Calculated properties

ordered Hf0.6Zr0.4N (space group C2/m) | GGA-PBEsol | DOS near E_F (about ±0.4 eV) 0.308 states/eV per atom
lanthanum rhodate (space group Pnma), (001) face, 10.9 Å film | GGA-PBEsol | surface energy σ 1.43 J/m^2
PaSO (space group F-43m), (110) surface, 10.5 Å film | GGA-PBEsol | surface energy σ -0.74 J/m^2
Na4AuCuP2 (space group C2/m) | GGA-PBE | theoretical largest energy gap near the Fermi level 0.522 eV | theoretical HOMO-LUMO gap 0.522 eV
Li2AuAlAs2 (space group R3m), Cd substituting for Li (10-fold site), 12.5% Cd | GGA-PBEsol (remark: doubtful) | unit cell dimension c 20.77 Å
CaHF (space group F-43m), (110) surface, 11.5 Å film | PBE+D3(BJ) | theoretical bandgap 4.35 eV
Li2ClBr (space group P4/mmm), neutral Cl-on-Br antisite, 32-atom cell, from the pure elements | PBE+D3(BJ) (remark: doubtful: it includes the strain energy of another functional's geometry) | E_f -0.36 eV
ordered RuGe0.5Si0.5 (space group P2_1), (001) face, 4.8 Å film | PET-OMat-S (machine-learned potential) | surface energy σ 1.95 J/m^2
NaAgClBr (space group R3m), (11-20) face, 8.1 Å film | GGA-PBE | electron affinity χ 3.16 eV
HfTiGe2Si2 (space group C2), (100) surface, 4.4 Å film | GGA-PBEsol (remark: doubtful) | DOS near E_F (about ±0.2 eV) 0.674 states/eV per atom
WAlN2 (space group P3m1), (11-20) surface, 4.5 Å film | GGA-PBE | DOS near E_F (about ±0.2 eV) 0.236 states/eV per atom
RhIrO4 (space group Cmmm) | GGA-PBE | DOS near E_F (about ±0.2 eV) 0.547 states/eV per atom | modulus of rigidity (Hill average) 99.66 GPa | isotropic Young's modulus in the Voigt–Reuss–Hill (VRH) scheme 263.9 GPa